With DFT (PBEsol), we obtain for a W dopant on a Pt site (site 2 of 2) in Pt3Fe [P4/mmm] (1 out of 24) a substitutional energy of -0.3 eV.